Cs2NiPdCoS4 in C2/m was studied in r²SCAN, where its mean atomic volume equals 25 Å^3/atom. CsNaPdH2 in R3m was studied in AM05, where its mean atomic volume equals 26 Å^3/atom.